Computed values

* Ti3TaC2 (space group R-3m), B substituting for C (next to 6 Ti), 1 in 8: PBEsol ΔE_sub 1.15 eV
* Ga4GeSb2Te (space group I-42m), indium incorporated on the gallium sublattice, sublattice concentration 1/16: optB88-vdW (remark: doubtful: it includes the strain energy of another functional's geometry) ΔE_sub 0.21 eV
* Al4IrYSi2 (space group P4/mmm), palladium incorporated on the iridium sublattice, sublattice concentration 1/4: PBEsol ΔE_sub 0.74 eV
* Cd2RbCsSb2 (space group P4mm), indium incorporated on the cadmium sublattice, sublattice concentration 1/8: PET-OMat-S (machine-learned potential) ΔE_sub 0.07 eV
* MoTa6 (space group R-3m), niobium incorporated on the tantalum sublattice (next to 3 Mo and 11 Ta), sublattice concentration 1/24: MACE-MPA-0 (machine-learned potential) ΔE_sub 0.07 eV
* BaH5O3Br (space group P4/nmm), tellurium incorporated on the bromine sublattice, sublattice concentration 1/4: r2SCAN+D3(BJ) ΔE_sub 3.50 eV
* Ga3In4Sb7 (space group R3), tellurium incorporated on the antimony sublattice (site 2 of 3), sublattice concentration 1/14: optB88-vdW (remark: doubtful: it includes the strain energy of another functional's geometry) ΔE_sub -0.33 eV
* L21 AlRu2Nb, zirconium incorporated on the niobium sublattice, sublattice concentration 1/8: r2SCAN+rVV10 ΔE_sub -0.21 eV
* Ga9Ni2Sr (space group P6/mmm), lead incorporated on the gallium sublattice (2-fold site), sublattice concentration 1/18: r2SCAN+SOC (remark: doubtful: it includes the strain energy of another functional's geometry) ΔE_sub 1.70 eV
* Sn5Ge8C (space group Cm), indium incorporated on the tin sublattice (site 5 of 5), sublattice concentration 1/15: AM05 (remark: doubtful: it includes the strain energy of another functional's geometry) ΔE_sub 0.28 eV
* Cs2Sb2Al2O7 (space group P-3m1), rubidium incorporated on the cesium sublattice, sublattice concentration 1/6: PBEsol+D3 (remark: doubtful: it includes the strain energy of another functional's geometry) ΔE_sub 0.10 eV
* Li2MnBr4 (space group Cmmm), Zn substituting for Li, 1 in 8: LDA (remark: doubtful: it includes the strain energy of another functional's geometry) ΔE_sub 3.74 eV
* ordered Ta0.75Nb0.25Mo (space group P4/mmm), titanium incorporated on the niobium sublattice, sublattice concentration 1/4: HSE06 ΔE_sub 0.42 eV
* SnLa2I2 (space group R-3m), yttrium incorporated on the lanthanum sublattice, sublattice concentration 1/14: optPBE-vdW (remark: doubtful: it includes the strain energy of another functional's geometry) ΔE_sub 0.28 eV
* Y2SnN (space group P63/mmc), O substituting for N, 1 in 8: HSE06 ΔE_sub -2.12 eV
* ordered HfS1.2Se0.8 (space group C2/m), antimony incorporated on the selenium sublattice (site 1 of 2), sublattice concentration 1/12: r2SCAN+D3(BJ)-ATM+SOC (remark: doubtful: it includes the strain energy of another functional's geometry) ΔE_sub 3.00 eV
* L1₂-ordered AgPt3, titanium incorporated on the silver sublattice, sublattice concentration 1/8: PET-OMat-S (machine-learned potential) ΔE_sub -4.05 eV
* BaSiSe3 (space group C2/m), aluminum incorporated on the silicon sublattice, sublattice concentration 1/8: LDA (remark: doubtful: it includes the strain energy of another functional's geometry) ΔE_sub -0.06 eV
* ZnRh2Y3Mg3 (space group P31m), titanium incorporated on the yttrium sublattice, sublattice concentration 1/9: PBEsol ΔE_sub 1.26 eV
* In7GaAs7Sb (space group Cm), Cd substituting for In (site 1 of 5), 1 in 14: optB86b-vdW (remark: doubtful: it includes the strain energy of another functional's geometry) ΔE_sub 0.61 eV
* GeSi5 (space group P-6m2), arsenic incorporated on the silicon sublattice (site 2 of 5), sublattice concentration 1/40: r²SCAN ΔE_sub 0.44 eV
* Zn4Cd4Se7Te (space group P3m1), indium incorporated on the cadmium sublattice (site 3 of 4), sublattice concentration 1/12: vdW-DF2 (remark: doubtful: it includes the strain energy of another functional's geometry) ΔE_sub 0.60 eV
* ZnPdSrGe2 (space group I-4m2), platinum incorporated on the palladium sublattice, sublattice concentration 1/5: r2SCAN+rVV10 ΔE_sub -0.14 eV
* In2Ni3Se2 shandite, nitrogen incorporated on the selenium sublattice, sublattice concentration 1/8: optB86b-vdW (remark: doubtful: it includes the strain energy of another functional's geometry) ΔE_sub 1.38 eV